Calculated properties

Compound, Functional, Remark, E_seg relative to the most stable bulk Ru site (negative = bound) [eV]
Mo diffusion along the (20-21)[1-210] symmetric tilt grain boundary in hcp Ru, RPBE, the same calculation in r2SCAN missed its lab check, -0.19